With GGA-PBEsol, we obtain for FeRbF6 (space group R-3m) a formation energy from the elements of -2.19 eV atom⁻¹.